DFT results

Crystal & Symmetry & System & Theory & Remark & Result \\
\hline
ferroelectric orthorhombic hafnium oxide & - & (H(i) + Sc(Hf)) complex, charge -2, C1 symmetry, local vibrational mode: the 2nd highest of 3 & DFT (r2SCAN) & - & harmonic vibrational wavenumber 1369 cm⁻¹; harmonic frequency with the defect's H replaced by D 985 cm⁻¹ \\
zinc-blende GaAs & F-43m & N on As's site next to a vacancy of Ga, charge -1, C3v symmetry, local vibrational mode: the 2nd highest of 2 & DFT (r2SCAN) & the ground state's spin is unsure; the cell may be too small & harmonic vibrational wavenumber 304 cm⁻¹; harmonic frequency calculated in the 64-atom host supercell with one k-point 300 cm⁻¹; harmonic LVM frequency (defect nitrogen as ¹⁵N instead of ¹⁴N) 298 cm⁻¹ \\
bare Si(001)-2×1 & - & band of the antisymmetric Ge-H stretch of GeH2 bonded to two Ge (mixed with the Ge-H stretch of GeH2 bonded to Ge; one mode per cell) at the reacting site after the step Ge2H6(g) → Ge2H5* + H* (at the two atoms of one dimer (bare Ge and bare Ge)), simulation cell of 2.4 nm² & rev-vdW-DF2 & the product may have lower forms & ω_harm 2043 cm⁻¹ \\
OH-terminated α-cristobalite SiO2(101) with 4.9 single Si-OH groups per nm² & - & gain peak (mostly the umbrella of CH3 bonded to Ga) in the infrared difference spectrum (after less before, reacting groups only, field normal to the surface, 20 cm-1 line width) of the step Hf-O-H* + GaMe3 → Hf-O-GaMe2* + CH4 (earlier: HfCl4 binds at O-H and loses Cl as HCl, then H2O replaces the grafted group's Cl with OH, releasing HCl (three times)), simulation cell of 1.6 nm² & r²SCAN+rVV10 & such values missed their lab check in r2SCAN+rVV10; the product may have lower forms & ω_harm 1217 cm⁻¹ \\
gallium nitride & - & point defect Na(Ga), charge -2, C3v symmetry, local vibrational mode: the 3rd highest of 7, mostly of atoms other than the defect's Na, 2-fold degenerate & PBEsol at r²SCAN's lattice & may lie within the host's longitudinal optical band & harmonic vibrational wavenumber 745 cm⁻¹ \\
MgO & Fm-3m & B on Mg's site next to a vacancy of Mg, charge -1, Cs symmetry, local vibrational mode: the 4th highest of 4 & DFT (r2SCAN) & its lab check passed, but had no case like this; may lie within the host's longitudinal optical band & harmonic vibrational wavenumber 742 cm⁻¹; harmonic LVM frequency for ¹⁰B instead of ¹¹B at the defect B site 761 cm⁻¹ \\
2H-tungsten diselenide & - & (H(i) + O(Se)) complex, 2H polytype, at the measured lattice, charge 0, C3v symmetry, local vibrational mode: the 3rd highest of 4 & hybrid DFT (HSE06) & - & harmonic frequency calculated in the 72-atom host supercell with one k-point 448 cm⁻¹ \\
clean Si0.25Ge0.75(001)-2×1 & - & band of the rock of SiH2 bonded to C and Si (mixed with the motion of the slab's own bonds; one mode per cell) at the reacting site after the step SiH3CH3(g) → SiH2CH3* + H* (at the two atoms of one dimer (bare Si and bare Si)), 2.5 nm² cell & r²SCAN+rVV10 & the product may have lower forms & ω_harm 451 cm⁻¹ \\